First-principles data

VZnGa$_{2}$ (I$\bar{4}$m2)
functional: HSE
remark: doubtful: it includes the strain energy of another functional's geometry
formation energy: -0.14 eV per atom

HfTiFe$_{3}$As$_{2}$ (R3m), (1+1) SL
functional: HSE
formation energy: -0.14 eV per atom